| Compound | System | Method | Remark | IR intensity per cell with the field normal to the surface [km/mol] |
|---|---|---|---|---|
| α-cristobalite SiO2(101) with 4.9 single silanols per nm² | band of the bend of OH bonded to Si and Zr (one mode per cell) at the reacting site after the step Zr-O-H* + HfCl4 → Zr-O-HfCl3* + HCl (earlier: ZrCl4 binds at O-H and loses Cl as HCl, then H2O replaces the grafted group's Cl with OH, releasing HCl (three times)), 1.6 nm² cell | rev-vdW-DF2 | not checked against measurements; the product may have lower forms | 120 |